Computed values

r²SCAN+rVV10 predicts that the band of the wag of GeH2 bonded to Ge (one mode per cell) at the reacting site after the step Ge2H6(g) → Ge2H5* + H* (at neighbouring atoms of two dimers in one row (bare Si and bare Si)) on clean, 2×1-reconstructed (001) face of silicon (simulation cell of 2.4 nm²) (remark: the product may have lower forms) has a harmonic frequency ω of 506 cm-1 and a harmonic wavenumber after deuteration (H → D) of 359 cm-1.